First-principles data

Q: What does PBE0-D3(BJ) give for gaseous Ru(dmae)2 (dmae: 2-dimethylaminoethoxo) (remark: a ground state's spin is unsure)?
A: The permanent dipole moment is 0.05 D, the orbital energy of the HOMO is -4.50 eV, the calculated E$_{gap}$ (HOMO-LUMO) is 3.33 eV, the zero point energy is 763.1 kJ mol⁻¹, the S°_298 is 511 J/(mol K) and the harmonic frequency of the strongest IR band is 3009 1/cm.

Task: estimate the ωB97M-V without VV10//ωB97X-D3(BJ) result for gaseous FeOCl2 (name: dichlorooxoiron).
Answer: total dipole moment 0.78 D

Task: estimate the PBE0-D3(BJ) result for gaseous V(O)Et3.
Answer: permanent dipole moment 2.76 D, orbital energy of the HOMO -7.49 eV, calculated E$_{gap}$ (HOMO-LUMO) 5.68 eV, zero point energy 511.4 kJ mol⁻¹, S°_298 476 J/(mol K) and harmonic frequency of the strongest IR band 1113 1/cm

Q: What does ωB97M-V without VV10//ωB97X-D3(BJ) give for gaseous TeEtCl (name: chloro(ethyl)tellurium)?
A: The total dipole moment is 2.54 D.

Q: What does scalar-relativistic r²SCAN give for an isolated pair of neutral Pd and Hf atoms (lowest electronic state found, positive if the Hf end is positive)?
A: The dipole moment μ at an interatomic distance of 0.8 Å is 3.36 D, the dipole moment μ at an interatomic distance of 0.9 Å is 3.51 D, the dipole moment μ at an interatomic distance of 1 Å is 3.50 D, the dipole moment μ at an interatomic distance of 1.1 Å is 3.24 D, the dipole moment μ at an interatomic distance of 1.2 Å is 2.82 D and the dipole moment μ at an interatomic distance of 1.3 Å is 1.94 D.

Task: estimate the ωB97X-D3(BJ) result for gaseous Nb(CH3)F4.
Answer: permanent dipole moment 1.65 D

Q: What does PBE0-D3(BJ) give for gaseous [GaH2(OMe)]2?
A: The permanent dipole moment is 0.04 D, the orbital energy of the HOMO is -7.70 eV, the calculated E$_{gap}$ (HOMO-LUMO) is 7.15 eV, the zero point energy is 298.7 kJ mol⁻¹, the S°_298 is 420 J/(mol K) and the harmonic frequency of the strongest IR band is 1998 1/cm.

Task: estimate the ωB97X-D3(BJ) result for gaseous C6H5OH.
Answer: permanent dipole moment 1.35 D

Q: What does rev-vdW-DF2 give for gaseous Pb(C9H10NS2)2 (C9H10NS2 has SMILES CN(Cc1ccccc1)C(=S)[S-]) (from the crystal with space group P2/c, 2 formula units per primitive cell)?
A: The total dipole moment is 3.90 D and the Pb-S bond length (avg.) is 2.790 Å.

Q: What does ωB97X-D3(BJ) give for gaseous SiHCl2CH2CHCH2?
A: The permanent dipole moment is 1.85 D.

Q: What does ωB97M-V without VV10//ωB97X-D3(BJ) give for gaseous SiF3(NEtMe) (name: (ethylmethylamino)trifluorosilane)?
A: The total dipole moment is 3.01 D.

Q: What does PBE0-D3(BJ) give for gaseous WCl5(NH3)?
A: The permanent dipole moment is 4.43 D, the orbital energy of the HOMO is -6.60 eV, the calculated E$_{gap}$ (HOMO-LUMO) is 2.38 eV, the zero point energy is 120.9 kJ mol⁻¹, the S°_298 is 466 J/(mol K) and the harmonic frequency of the strongest IR band is 1259 1/cm.

Q: What does PBE0-D3(BJ) give for gaseous SiF3(NEt2)?
A: The permanent dipole moment is 3.11 D, the orbital energy of the HOMO is -7.19 eV, the calculated E$_{gap}$ (HOMO-LUMO) is 6.89 eV, the zero point energy is 392.7 kJ mol⁻¹, the S°_298 is 440 J/(mol K) and the harmonic frequency of the strongest IR band is 982 1/cm.

Q: What does ωB97X-D3(BJ) give for gaseous Ru(C2H5)I(CO)3?
A: The permanent dipole moment is 2.98 D.

Q: What does scalar-relativistic r²SCAN give for a single gas-phase pair of neutral Cr and Pd atoms (lowest state found, positive when the dipole vector (− to +) points toward Pd)?
A: The dipole moment μ at an interatomic distance of 0.6 Å is -2.63 D, the dipole moment μ at an interatomic distance of 0.7 Å is -2.06 D, the dipole moment μ at an interatomic distance of 0.8 Å is -2.02 D, the dipole moment μ at an interatomic distance of 0.9 Å is -2.11 D, the dipole moment μ at an interatomic distance of 1 Å is -2.04 D and the dipole moment μ at an interatomic distance of 1.1 Å is -1.90 D.

Q: What does scalar-relativistic r²SCAN give for an isolated pair of neutral Kr and Hf atoms (lowest electronic state found, positive if the Hf end is positive)?
A: The dipole moment μ at an interatomic distance of 0.35 Å is -0.37 D, the dipole moment μ at an interatomic distance of 0.4 Å is 2.06 D, the dipole moment μ at an interatomic distance of 0.45 Å is 2.07 D, the dipole moment μ at an interatomic distance of 0.5 Å is -1.48 D, the dipole moment μ at an interatomic distance of 0.6 Å is -4.27 D and the dipole moment μ at an interatomic distance of 0.7 Å is -4.19 D.

Task: estimate the ωB97M-V without VV10//ωB97X-D3(BJ) result for gaseous SiF2(NHMe) (name: difluoro(methylamido)silicon).
Answer: total dipole moment 2.93 D

Q: What does PBE0-D3(BJ) give for gaseous Al(acac)Cl2 (acac: acetylacetonate)?
A: The permanent electric dipole moment is 7.27 D, the E(HOMO) is -7.92 eV, the calculated ΔE$_{HOMO}$-LUMO is 5.43 eV, the zero-point vibration energy is 308.6 kJ mol⁻¹ and the absolute entropy at 298 K and standard pressure is 447 J/(mol K).

Q: What does scalar-relativistic r²SCAN give for a single gas-phase pair of neutral P and Mn atoms (lowest state found, positive when the dipole vector (− to +) points toward Mn)?
A: The dipole moment μ at an interatomic distance of 1.8 Å is 3.14 D and the dipole moment μ at an interatomic distance of 2 Å is 3.76 D.

Q: What does ωB97M-V without VV10//ωB97X-D3(BJ) give for gaseous BH(OH)2 (name: dihydroxyborane)?
A: The total dipole moment is 1.53 D.

Task: estimate the PBE0-D3(BJ) result for gaseous TaH(OEt)4.
Answer: permanent dipole moment 0.85 D, orbital energy of the HOMO -7.20 eV, calculated E$_{gap}$ (HOMO-LUMO) 7.01 eV, zero point energy 758.9 kJ mol⁻¹, S°_298 605 J/(mol K) and harmonic frequency of the strongest IR band 1181 1/cm

Q: What does scalar-relativistic r²SCAN give for a single gas-phase pair of neutral S and Ge atoms (lowest state found, positive when the dipole vector (− to +) points toward Ge)?
A: The dipole moment μ at an interatomic distance of 0.5 Å is -3.70 D, the dipole moment μ at an interatomic distance of 0.6 Å is -0.51 D, the dipole moment μ at an interatomic distance of 0.7 Å is 0.63 D, the dipole moment μ at an interatomic distance of 0.8 Å is 0.22 D, the dipole moment μ at an interatomic distance of 0.9 Å is -0.24 D and the dipole moment μ at an interatomic distance of 1 Å is -0.65 D.

Q: What does PBE0-D3(BJ) give for gaseous BCl3?
A: The permanent dipole moment is 0.00 D, the orbital energy of the HOMO is -9.11 eV, the calculated E$_{gap}$ (HOMO-LUMO) is 7.33 eV, the zero point energy is 20.2 kJ mol⁻¹, the S°_298 is 290 J/(mol K) and the harmonic frequency of the strongest IR band is 973 1/cm.

Q: What does PBE0-D3(BJ) give for gaseous Ti(OH) (remark: a ground state's spin is unsure)?
A: The permanent dipole moment is 1.44 D, the orbital energy of the HOMO is -4.72 eV, the calculated E$_{gap}$ (HOMO-LUMO) is 3.23 eV, the zero point energy is 30.1 kJ mol⁻¹, the S°_298 is 254 J/(mol K) and the harmonic frequency of the strongest IR band is 413 1/cm.

Q: What does rev-vdW-DF2 give for gaseous ZrC6H18IN3, the monomer of Zr2(NMe2)6I2 (from the crystal with space group P-1, 2 formula units per primitive cell)?
A: The total dipole moment is 4.10 D.

Q: What does PBE0-D3(BJ) give for gaseous [Sc(tBu)3]2 (remark: a species has a lower, rearranged form)?
A: The permanent dipole moment is 0.76 D, the orbital energy of the HOMO is -5.70 eV, the calculated E$_{gap}$ (HOMO-LUMO) is 4.97 eV, the zero point energy is 1899.4 kJ mol⁻¹, the S°_298 is 931 J/(mol K) and the harmonic frequency of the strongest IR band is 2963 1/cm.

Q: What does ωB97X-D3(BJ) give for gaseous Ru(cyclo[CHCHCHCHN])(OSi(OH)3)?
A: The permanent dipole moment is 0.41 D.

Task: estimate the PBE0-D3(BJ) result for gaseous [Li(OiPr)]2.
Answer: permanent dipole moment 0.01 D, orbital energy of the HOMO -6.20 eV, calculated E$_{gap}$ (HOMO-LUMO) 5.68 eV, zero point energy 519.9 kJ mol⁻¹, S°_298 468 J/(mol K) and harmonic frequency of the strongest IR band 1221 1/cm

Task: estimate the PBE0-D3(BJ) result for gaseous SnCl(NH2)3.
Answer: permanent dipole moment 0.46 D, orbital energy of the HOMO -7.79 eV, calculated E$_{gap}$ (HOMO-LUMO) 6.60 eV, zero point energy 203.5 kJ mol⁻¹, S°_298 396 J/(mol K) and harmonic frequency of the strongest IR band 557 1/cm

Q: What does ωB97M-V without VV10//ωB97X-D3(BJ) give for gaseous MgEtCl (name: chloro(ethyl)magnesium)?
A: The total dipole moment is 2.29 D.

Q: What does ωB97M-V without VV10//ωB97X-D3(BJ) give for gaseous AlMe(SH) (name: methyl(sulfanyl)aluminium)?
A: The total dipole moment is 1.43 D.

Task: estimate the ωB97M-V without VV10//ωB97X-D3(BJ) result for gaseous (CF3)2C=CH2 (name: hexafluoroisobutene).
Answer: total dipole moment 2.73 D and mean static electronic polarizability volume α′ 8.08 Å3